Simulation summary

When the recoil ejection of HfF4 from the surface of rearranged form of amorphous HfO2 with F (kick along the outward normal to the group HfF4 as a whole with ligands that it shared with its neighbours, which has 2 Hf-O and 3 F-Hf bonds to the surface and whose Hf lies 1.90 Å below the highest atom, 1.19 nm² cell at 0 K, one trajectory after a recoil of 11.81 eV) is calculated with r²SCAN molecular dynamics (remark: may be off, as the trajectory didn't conserve energy well; a learned potential made the glass), the largest displacement in the slab (as the HfF4 comes clear) is 0.95 Å.
When the etch step H2O2(g) → H2O (near the surface, with no covalent bond to it) + O (on a further Ge and a further Si), with the surface's Ge-Si parted (the first reaction of H2O2 near the Ge-Si dimer bond of (*Ge)(*Si)(*SiH)GeH) on Si0.5Ge0.5(100)(2×1) with two H per dimer (one on each atom) (at a site with one Ge that starts bonded to H at 1.54, Si at 2.40, Si at 2.46 and Ge at 2.44 Å, 1.22 nm² cell) is calculated with r²SCAN+rVV10 (remark: not checked against measurements; one random arrangement of the alloy), the reaction energy (from the separated reactants to the product) is -4.74 eV.